First-principles data

crystal & symmetry & case & theory & remark & result \\
\hline
deposition of MoSi$_2$(s) from MoCl$_4$(g) and 4 SiH$_3$N(CH$_3$)$_2$(g), releasing 4 HN(CH$_3$)$_2$(g), 2 SiCl$_2$(g) and 4 H$_2$(g) & - & - & ωB97M(2) with measured sublimation enthalpies and rev-vdW-DF2's formation energy of the solid & the same calculation in ωB97M-V missed its lab check & enthalpy change of the reaction at 298 K -0.85 eV \\
gas-phase reaction Pb(OEt)4 → Pb(OH)(OEt)3 + C2H4 & - & - & ωB97M-V & not checked against measurements & enthalpy of activation at 298 K (one step) 245.8 kJ/mol; single-step barrier height in Gibbs free energy at 298 K and 1 bar 242 kJ/mol; single-step barrier height in Gibbs free energy at 500 K and 1 bar 240 kJ/mol; single-step barrier height in Gibbs free energy at 700 K and 1 bar 237 kJ/mol; S$_{TS}$ − S$_{reactants}$ at 298 K and 1 bar, single step 13 J/(mol K) \\
amorphous HfO2 with 6.7 OH per nm² & - & reaction O-H* + HfCp(NMe2)3 → O-Hf(C5H5)(NMe2)2* + HNMe2 (HfCp(NMe2)3 = (cyclopentadienyl)tris(dimethylamido)hafnium) at a full inhibitor layer of ethanethiol (bound by EtSH + OH* → C2H5S* + H2O; 3.3 per nm²), 1.19 nm² cell, gas at 10 Pa & transition-state theory on ωB97M-V//r2SCAN+rVV10 & not checked against measurements; a surface atom is drawn up, over an unknown barrier; an unconfirmed saddle; one patch of a glass that a learned potential made; with estimated vibrations & log10 of the net turnover frequency in s⁻¹ at 150 °C, neglecting competing reactions -1.9; log10 of the net turnover frequency in s⁻¹ at 250 °C, neglecting competing reactions -2.4; log10 of the net turnover frequency in s⁻¹ at 350 °C, neglecting competing reactions -2.7 \\
the second transition state in the aqueous oxidation of the Si-Si bond of Si(OSiH3)(SiH3)(OH)-SiH3 (a cluster model of silicon with oxygen) by HO2⁻ & - & 3 further explicit waters, etchant at 1 mol/L, multistep oxidation; at this point: Si-O forms, Si-Si breaks, O-O breaks and H transfer & B3LYP-D4/C-PCM & - & Si(central)–Si(leaving) bond length 2.478 angstrom; imaginary frequency magnitude 354 cm⁻¹ \\
gaseous Ta(NtBu)Br2⁻ & - & singlet, anion of: dibromo(tert-butylimido)tantalum & ωB97M-V//ωB97X-D3(BJ) & a ground state's spin is unsure; spin-contaminated & triplet energy relative to the singlet (without ZPE) 0.14 eV \\
LiBi & P4/mmm & (111) top surface, current along [1-10], single crystal with fully diffuse surfaces & r2SCAN + a Boltzmann size-effect model & not checked against measurements; its bulk resistivity comes from a calculation that missed its lab check & electrical resistivity at T = 295 K for a square cross-section interconnect line with 5 nm width 30.4 uOhm cm; electrical resistivity at T = 295 K for a square cross-section interconnect line with 10 nm width 19.5 uOhm cm; electrical resistivity at T = 295 K for a square cross-section interconnect line with 20 nm width 14.3 uOhm cm \\
Cu & Fm-3m & Ta migration by the vacancy mechanism, path: the lowest for long-range travel, on Cu's site, paired with a vacancy of Cu & RPBE & - & diffusion energy barrier 0.73 eV \\
Mo(110) with half a monolayer of O adsorbed at three-fold hollows in a (2×1) pattern & - & surface O atom (bonded to 3 Mo, and to B of the adsorbate; 0.2 Å above the adsorbate-free surface's top heavy atom; one of 2 alike) beside reacted B2H6 (split into B2H5 (on Mo and O) and H (on Mo)), coverage 0.89 per nm² & r2SCAN on r2SCAN+rVV10 geometries & other products may be lower & O Bader charge (ground state) -1.37 e; QTAIM charge of O in the presence of the core hole, including the hole's charge -0.89 e; spread of initial-state O 1s binding-energy shifts over like sites (maximum minus minimum) 0.31 eV \\
the reaction SiH2Cl* → SiHCl* + H* on Si-terminated CoSi2(111) & - & - & RPBE//rev-vdW-DF2 & - & activation barrier relative to the adsorbed reactant 0.18 eV \\
H-covered Si(001)-2×1, with one Sb atom in the nearest like top site that isn't bonded to the site & - & reaction H* + H* → H2(g) (recombinative desorption) at the two atoms of one dimer (Si-H and Si-H), no H on Sb, 2.36 nm² cell & RPBE//r2SCAN+rVV10 & not checked against measurements & reaction energy with products at infinite separation 1.83 eV; E$_{rxn}$, adsorbed final state, no desorption 1.85 eV; energy of desorption of the gaseous product -0.02 eV \\
loss of H⁺ and H$_2$O from [Ni(C$_2$H$_7$O$_7$P$_2$)(H$_2$O)$_5$]⁺ to give [Ni(C$_2$H$_6$O$_7$P$_2$)(H$_2$O)$_4$] in water & - & ligand, in any protonation state: 1-hydroxyethane-1,1-diphosphonate & ωB97M-V/C-PCM//B3LYP-D4 with no outer waters and a literature proton hydration energy & the same calculation in ωB97M-V/SMD missed its lab check & acid ionization constant (pK_a) at 25 °C -7.9 \\
wurtzite AlN with Sc on 33.3% of the cation sites & - & (0001) film at 0% biaxial strain, one quasi-random Al32Sc16N48 cell, uniform polarization reversal through the layered hexagonal structure & PBEsol & not checked against measurements & energy barrier to polarisation reversal, ΔE$_b$ 185.4 meV per formula unit; energy of the switched state relative to the initial state, with the dopant sites unchanged 1.3 meV per formula unit \\
WSi$_2$ & #139 & unsupported nanowire of diameter 0.82 nm with its axis along [110], made, 18 atoms per repeat, as W6Si12 & r²SCAN & partly reconstructed from the ideal cut & mean bond-length relaxation (d$_{relaxed}$ − d$_{ideal}$)/d$_{ideal}$ from the ideal cut -1.6 %; maximum internuclear distance across the wire 7.9 angstrom \\
low-density non-crystalline InGaZnO$_4$ (mass density 5.24 g/cm³) & - & In atom (bonded to 5 O at 2.05 to 2.20 Å) (the lower in coupling of 2 such), defect-free, quenched sample 1 & r2SCAN with semicore states & such values missed their lab check, which had only other elements; a learned potential made the glass; the sign means little, as η is near 1 & QCC C_Q for In-115 258 MHz \\
MoNBr* dissociation to MoN* and Br* on the Mo/N termination of β-Mo$_2$N(001) & - & - & optB88-vdW//rev-vdW-DF2 & the same calculation in rev-vdW-DF2 missed its lab check; the saddle has no imaginary mode on a rigid slab & activation barrier relative to the adsorbed reactant 0.65 eV \\
the gas-phase dissociation W(CF3)Cl5⁺ → WCl5 + CF3⁺ & - & - & ωB97M-V//ωB97X-D3(BJ) & not checked against measurements & 0 K dissociation energy 0.38 eV \\